DFT results

With LDA, we obtain for trigonal ordered NbS0.5Se1.5 (P3m1) an atomic volume of 20.1 Å³ per atom. With r2SCAN, we obtain for monoclinic C3H9ClSi (P21/m) a CBM effective mass of 0.54 m_e. Calculations on monoclinic Na2SbTe4Y (P2/m) with PBEsol yield a wavenumber of the lowest-lying optical phonon at the Brillouin zone centre (negative if imaginary) of 39.82 cm-1. Calculations on trigonal Co2Si3 (cobalt silicide) (P-3m1) with PET-OMat-S (machine-learned potential) yield an atomic volume of 12.0 Å³ per atom. Calculations on monoclinic ordered Mg0.25Hg0.25Zn0.5Te0.25Se0.75 (Cm) (+3% biaxial strain in the (001) plane, other dimensions held) with HSE06 yield a mean nearest-neighbour distance of 2.592 Å, a shortest bond length from Mg to its first coordination sphere of 2.619 Å and a maximum distance from Mg to its first-shell neighbors of 2.816 Å. With SevenNet-l3i5 (machine-learned potential), we obtain for monoclinic CNNbTa (P21/m) an atomic volume of 11.2 Å³ per atom. Calculations on trigonal Hg4Mg2SSe5 (P3m1) (-3% biaxial strain in the (0001) plane) with PBEsol+D3 yield a calculated energy band gap of 0.00 eV. Calculations on Y5Ge3 (P63/mcm) with PBEsol yield an atomic volume of 24.3 Å³ per atom. With TM, we obtain for LaSiNbO6 (P-31c) an enthalpy of formation of -3.03 eV per atom. Calculations on triclinic Ag3FeGa2S5Se (P1) with PET-OMat-S (machine-learned potential) yield a wavenumber of the lowest-lying optical phonon at the Brillouin zone centre (negative if imaginary) of 33.93 cm-1. With HSE06, we obtain for CrPt2Ag (P4/mmm) an atomic volume of 15.4 Å³ per atom. Calculations on orthorhombic BaCu3InS4 (barium copper indium sulfide) (Ama2) with vdW-DF2 (remark: doubtful: it includes the strain energy of another functional's geometry) yield an enthalpy of formation of -0.82 eV per atom.